Q: What does HSE06 on r2SCAN+rVV10 geometries give for a free-standing (001) film of 6 cation layers cut from polar orthorhombic (Pca21) ZrO2 (polar axis c, with 1 × (Cl⁻ added on the positive face and H⁺ added on the negative face) per 27 Å² cell) (remark: not checked against measurements; rough, as the bare film leaves this phase)?
A: The energy change from the bare film (per pair of charges put on the faces, taking up HCl, negative if favorable) is -0.751 eV.

Task: estimate the r²SCAN result for the complex formed by silicon on the arsenic site and the hydrogen interstitial in zinc-blende gallium(III) arsenide [No. 216] (lowest formation energy configuration for each q).
Answer: lowest principal value of the elastic dipole (positive if it expands the crystal) (charge 0) 3.1 eV, middle principal value of the elastic dipole (positive if it expands the crystal) (charge 0) 3.1 eV and highest principal value of the elastic dipole (positive if it expands the crystal) (charge 0) 6.1 eV

Q: What does PBEsol ΔSCF on r2SCAN+rVV10 geometries give for a Cl atom (bonded to 3 Co of the surface) of reacted WOCl4 (split into Cl3OW (on Co) and Cl (on Co)) on bare (0001)-oriented cobalt surface (surface concentration Γ = 1.19 nm⁻²) (remark: its lab check passed, but had no case like this; other products may be lower)?
A: The core-level Cl 2p3/2 binding energy (from the Fermi level, calibrated to one measured line) is 198.68 eV.

Task: estimate the HSE06 on r2SCAN geometries result for an O atom (bonded to 4 Zn; 2.72 Å from the defect) at interstitial H (charge -1; as a hydroxyl; nearest metals Zn at 2.4 Å, In at 2.4 Å, Zn at 2.4 Å, In at 2.5 Å and Zn at 2.9 Å) in amorphous In-Ga-Zn oxide (In:Ga:Zn = 5:1:6) (remark: such values missed their lab check; a learned potential made the glass; the structure isn't a minimum in HSE06; it may ionize in a larger cell; metals trap two of the electrons, and in HSE06 such forms are almost never as stable as charge +1).
Answer: quadrupole coupling C_Q of ¹⁷O 2.32 MHz

Q: What does BEEF-vdW on rev-vdW-DF2 geometries give for an ordered monolayer of the carboxylic acid C8H8O2 (R-COOH → RCOO* + ½ H2, R = benzyl) on bare (100)-oriented copper surface (molecules packed at 3.94 per nm², 2 to a cell) (remark: not checked against measurements)?
A: The reaction energy per molecule (from the uncoated surface and the gas, negative if favourable) is -0.90 eV and the work function of the uncoated surface is 4.75 eV.

Task: estimate the DFT-LDA result for a SnSSe (Se-Sn-S from the bottom) on SnS₂ bilayer in AbC BcA stacking (stacking listed bottom to top, anions in uppercase, layers strained to a common in-plane lattice constant) (remark: not checked against measurements).
Answer: energy relative to AbC AbC stacking 27.06 meV per unit cell, interlayer spacing between the facing atomic planes 2.960 Å, electrostatic potential step (vacuum above minus below) -247.2 mV, interlayer shear mode of rigid layers 16.0 cm-1 and interlayer breathing mode of rigid layers 30.8 cm-1

Task: estimate the ωB97M-V/SMD//B3LYP-D4 result for cleavage of the Si–C bond in Si(OH)₃-CH₃, a molecular model of low-k organosilicate glass, by aqueous HF (microsolvated by 6 extra waters, 1 mol/L etchant, associative route) (remark: this method missed its lab check; the change with temperature is unreliable).
Answer: Gibbs energy barrier at 80 °C (largest rise from the reactants or any minimum reached first) 175.4 kJ/mol and log10 of the Eyring rate per bond in s⁻¹ (80 °C, 1 mol/L of etchant) -13.1

Task: estimate the rev-vdW-DF2 result for atomic H on the stepped Rh(211) surface (1.4 H atoms/nm², most stable site) (remark: this method missed its lab check on pure metals).
Answer: adsorption energy (H taken from gaseous ½ H2, negative if exothermic) -0.59 eV

Q: What does RPBE on r2SCAN+rVV10 geometries give for a shorted capacitor of tetragonal (P4mm) PbZr0.5Ti0.5O3 (001) between Pd(001) electrodes (17 cation planes thick, ending in (Zr,Ti)O2, ordered alloy, fcc Pd strained to fit the film, abrupt single-domain model) (remark: the same calculation in r2SCAN+rVV10 missed its lab check; sensitive to spin; includes any change in the interface's bonding)?
A: The change in the electron barrier on polarization switching (pointing away from the electrode minus toward it) is 1.12 eV.

Task: estimate the HSE result for Cr on Ge's site in diamond-cubic Ge [Fd-3m] (at the measured lattice, charge -1, spin 3/2, about C3v symmetry, nucleus: Cr with 4 Ge at 2.45 to 2.46 Å, part of the defect and with the most spin) (remark: transition-metal guests' couplings missed their lab check; may be spin-contaminated; sensitive to the k-mesh; the orbital term is left out, and may be large).
Answer: principal ⁵³Cr hyperfine value (smallest in size) 3.42 MHz, principal ⁵³Cr hyperfine value (middle in size) 14.5 MHz, principal ⁵³Cr hyperfine value (largest in size) 14.5 MHz and core-polarization part of the isotropic ⁵³Cr hyperfine coupling 66.2 MHz

Task: estimate the r2SCAN on HSE06 geometries result for the complex formed by a substitutional gold atom and a substitutional gallium atom in elemental silicon-I (charge -1, spin 1/2, about Cs symmetry, nucleus: Ga with 3 Si at 2.39 Å and 1 Au at 2.65 Å, part of the defect, 3.89 Å from the atom with the most spin).
Answer: net spin on the atom (in its Voronoi cell) 0.009 electrons

Task: estimate the PW6B95-D3(BJ)//ωB97X-D3(BJ) result for the homogeneous gas-phase protolytic reaction between HfCl₄ and CH₃CH₂OH producing Hf(CH₃CH₂O)Cl₃ and HCl (remark: the same calculation in ωB97M-V missed its lab check on transition metals' reaction enthalpies).
Answer: reaction enthalpy at 298 K -6.7 kJ/mol

Task: estimate the optB88-vdW on rev-vdW-DF2 geometries result for an ordered monolayer of the amine C8H19N (R-NH2 → RNH2*, R = octyl) on bare hexagonal La₂O₃(0001) (molecules packed at 3.74 per nm², 2 to a cell) (remark: not checked against measurements).
Answer: reaction energy per molecule (from the uncoated surface and the gas, negative if favourable) -1.62 eV

Q: What does rev-vdW-DF2 give for a subsurface H interstitial in TiSi(210) (Si/Ti termination) (axes b < c < a, 1.0 H atoms/nm², most stable site 2.15 to 4.3 Å deep)?
A: The vibrational frequency of H in the fixed host (lowest of three modes) is 748 cm⁻¹, the vibrational frequency of H in the fixed host (middle of three modes) is 921 cm⁻¹ and the vibrational frequency of H in the fixed host (highest of three modes) is 1030 cm⁻¹.

Q: What does r2SCAN+rVV10//rev-vdW-DF2 give for CH₃C(CH₃)NCHCHN* → CH₃C(CH₂)NCHCHN* + H* on the Al-terminated NiAl(100) surface (remark: the same calculation in rev-vdW-DF2 missed its lab check)?
A: The activation barrier from the adsorbed reactant is 1.18 eV.

Task: estimate the GGA-PBEsol result for F diffusion along the Σ13 (510)[001] STGB in bcc Mo (remark: the same calculation in r2SCAN missed its lab check).
Answer: activation energy including any defect formation (along [001]) 0.48 eV, activation energy including any defect formation (along [1-50]) 2.81 eV, activation energy in the easiest direction minus the bulk's -0.17 eV and activation energy in the easiest direction minus the bulk's, plus the segregation energy -2.98 eV

Q: What does HSE give for the complex formed by zinc on the indium site and zirconium on the indium site in bixbyite indium sesquioxide (lowest formation energy configuration for each q) (remark: the pair may not be bound; the supercell may bias an open shell's anisotropy; not checked against measurements)?
A: The slope of the formation energy with tensile biaxial strain in the (001) plane (charge +2, Fermi level at the valence band top, minimum over orientations) is -22 meV/%, the slope of the formation energy with tensile biaxial strain in the (001) plane (charge +2, Fermi level at the valence band top, maximum over orientations) is 71 meV/%, the slope of the formation energy with tensile strain under uniaxial stress along [110] (charge +2, Fermi level at the valence band top, minimum over orientations) is -8 meV/% and the slope of the formation energy with tensile strain under uniaxial stress along [110] (charge +2, Fermi level at the valence band top, maximum over orientations) is 35 meV/%.

Q: What does HSE06 ΔSCF on r2SCAN geometries give for rhenium on the cadmium site in zinc-blende cadmium(II) telluride [No. 216] (charge +1, atom: Te with 1 Re at 2.60 Å and 3 Cd at 2.93 Å, 2.6 Å from the defect) (remark: such values missed their lab check, which had only other elements)?
A: The core-level Te 3d binding-energy shift (relative to the perfect crystal) is 0.59 eV.

Task: estimate the rev-vdW-DF2 result for the reaction Ru(C2H5)Cp(CO)2* → RuCp(CO)2* + C2H5* on Ru(10-11) (remark: this method puts whole depositions too far uphill).
Answer: reaction energy (each species adsorbed separately) -1.25 eV

Task: estimate the r2SCAN-D4/SMD//B3LYP-D4 result for Si–O bond cleavage in Si(OSiH₃)F₂-OSiH₃ (a cluster model of SiO₂) by H₃PO₄ in aqueous solution (microsolvated by 4 extra waters, 1 mol/L etchant, associative route) (remark: this method missed its lab check; the change with temperature is unreliable).
Answer: log10 of the Eyring rate per bond in s⁻¹ (80 °C, 1 mol/L of etchant) 3.4 and log10 of the Eyring rate per bond in s⁻¹ (160 °C, 1 mol/L of etchant) 3.2

Q: What does HSE06 ΔSCF on r2SCAN+rVV10 geometries give for a C atom (bonded to H, 2 C and Hf; one of 5 alike) of intact adsorbed HfCp(NMe2)3 on bare Cu2O(111) (coverage 0.81 per nm²) (remark: its lab check passed, but had no case like this; another termination may be more stable; the surface is metastable, as it has a lower form; partly dissociated, with a bond stretched by over 18%; less sure, as electrons probably drifted into a level that the hole pulls down)?
A: The core-level C 1s binding energy (from the vacuum level of the adsorbate-free surface, calibrated to one measured line) is 290.34 eV.

Q: What does r²SCAN give for an O atom (of a hydroxyl; neighbours Zn at 2.01 Å (which has 4 O), Zn at 2.10 Å (5 O), Zn at 2.11 Å (4 O); H at 0.974 Å; 0.97 Å from the defect) at interstitial H (charge -1; as a hydroxyl; nearest metals Zn at 2.4 Å, Zn at 2.4 Å, Zn at 2.6 Å, Zn at 2.8 Å and In at 2.9 Å) in amorphous In-Zn-O with In:Zn = 1:5 (remark: not checked against measurements; a learned potential made the glass; it may ionize in a larger cell; metals trap two of the electrons, and in HSE06 such forms are almost never as stable as charge +1; without the cell's charged background, about 0.2 eV higher per unit of positive charge; with the core hole its sign may differ)?
A: The initial-state O 1s binding-energy shift (relative to its element's mean in the defect-free film) is 0.99 eV and the initial-state O 1s binding-energy shift (relative to the same atom without the defect) is 1.11 eV.

Task: estimate the r2SCAN ΔSCF on r2SCAN+rVV10 geometries result for a Cl atom (bonded to In) of intact adsorbed InCl3 on monoclinic HfO₂(-111) hydroxylated to 2.3 bridged and 2.3 terminal OH groups/nm² (surface concentration Γ = 0.76 nm⁻²) (remark: its lab check passed, but had no case like this).
Answer: core-level Cl 2p3/2 binding energy (from the vacuum level of the adsorbate-free surface, calibrated to one measured line) 203.42 eV

Q: What does r²SCAN give for a Zn atom (bonded to 4 O and 1 H; to 4 O without the defect; 1.93 Å from the defect) at interstitial H (charge -1; as H on metal; nearest metals Zn at 1.6 Å, Zn at 1.9 Å, In at 2.2 Å, Zn at 3.0 Å and Zn at 3.1 Å) in amorphous In-Zn-O with In:Zn = 1:3 (remark: not checked against measurements; a learned potential made the glass; usually not the lowest form at this charge; without the cell's charged background, about 0.2 eV higher per unit of positive charge; with the core hole its sign may differ)?
A: The initial-state Zn 1s binding-energy shift (relative to its element's mean in the defect-free film) is -0.01 eV and the initial-state Zn 1s binding-energy shift (relative to the same atom without the defect) is 0.08 eV.